## beta-trisilicon tetranitride (space group #176), Si-site Nb (NbSi), charge state -1, S = 1, approximately Cs symmetry
PBEsol on HSE06 geometries results
net spin on all the N atoms: 0.50 electrons
net spin on all the Nb atoms: 1.24 electrons
net spin on all the Si atoms: 0.27 electrons